Relaxed structures from a DFT study of these cases:
- tricarbonyl(1,3-cyclohexadiene)ruthenium adsorbed on bare Co(0001)
- the reaction Ru(chd)(CO)3 → Ru(chd)(CO)2* + CO* (Ru(chd)(CO)3 = tricarbonyl(1,3-cyclohexadiene)ruthenium) on bare Co(0001)
- the reaction Ru(chd)(CO)3 → C9H7O3Ru* + H* (by C-H scission; Ru(chd)(CO)3 = tricarbonyl(1,3-cyclohexadiene)ruthenium) on bare Co(0001)
- the reaction Ru(chd)(CO)3 → Ru(CO)3* + chd* (Ru(chd)(CO)3 = tricarbonyl(1,3-cyclohexadiene)ruthenium) on bare Co(0001)

They can include metastable forms and reference structures, such as a clean host or a free molecule. Learned potentials proposed many of the starting structures, and made any amorphous part.

A slab (C9Co64H8O3Ru, net moment 114.5 μB), relaxed in r2SCAN+rVV10 with the first 32 atoms held:
85
Lattice="9.8533 0 0 -4.9267 8.5332 0 0 0 27.5" pbc="T T F"
Co 0 1.422 6
Co 2.463 1.422 6
Co 4.927 1.422 6
Co 7.39 1.422 6
Co -1.232 3.556 6
Co 1.232 3.556 6
Co 3.695 3.556 6
Co 6.158 3.556 6
Co -2.463 5.689 6
Co 0 5.689 6
Co 2.463 5.689 6
Co 4.927 5.689 6
Co -3.695 7.822 6
Co -1.232 7.822 6
Co 1.232 7.822 6
Co 3.695 7.822 6
Co 1.232 0.711 8.001
Co 3.695 0.711 8.001
Co 6.158 0.711 8.001
Co 8.622 0.711 8.001
Co 0 2.844 8.001
Co 2.463 2.844 8.001
Co 4.927 2.844 8.001
Co 7.39 2.844 8.001
Co -1.232 4.978 8.001
Co 1.232 4.978 8.001
Co 3.695 4.978 8.001
Co 6.158 4.978 8.001
Co -2.463 7.111 8.001
Co 0 7.111 8.001
Co 2.463 7.111 8.001
Co 4.927 7.111 8.001
Co 2.458 1.413 10.044
Co -1.242 3.553 10.032
Co -2.463 5.691 10.026
Co 2.444 5.682 10.047
Co -1.23 7.818 10.022
Co 0.007 1.415 10.059
Co 4.959 1.43 10.112
Co 7.388 1.414 10.092
Co 1.233 3.568 10.054
Co 3.711 3.556 10.054
Co 6.147 3.561 10.062
Co 0.016 5.693 10.06
Co 4.922 5.714 10.067
Co -3.713 7.83 10.087
Co 3.696 7.82 10.08
Co 1.237 7.878 10.093
Co 3.698 0.68 11.929
Co 2.477 2.841 11.932
Co -0.03 2.865 11.933
Co -1.251 4.981 11.941
Co -2.461 7.091 11.944
Co -0.016 7.134 11.948
Co 1.274 0.726 12.045
Co 8.647 0.728 12.027
Co 7.379 2.844 11.961
Co 3.722 4.979 11.963
Co 6.156 5.007 11.952
Co 2.401 7.051 11.98
Co 4.932 2.842 12.06
Co 1.199 4.934 12.06
Co 4.914 7.111 12.099
Co 6.23 0.749 12.384
C -0.09 0.302 13.63
C 2.08 6.223 13.699
H 4.639 2.581 13.871
C 5.665 2.12 13.989
O 0.925 0.717 14.162
O 1.525 5.284 14.21
Ru 3.127 7.908 14.181
H 4.589 0.261 14.382
H 6.74 3.984 14.37
C 5.552 0.767 14.452
H -1.245 2.486 14.462
C 6.554 3.017 14.85
C 7.875 2.381 15.269
C 6.481 0.245 15.434
C 4.008 6.89 15.469
C 7.699 0.935 15.696
H 5.961 3.232 15.75
H -1.569 2.948 16.11
H 1.19 8.012 16.109
O 4.579 6.232 16.221
H 8.217 0.662 16.608
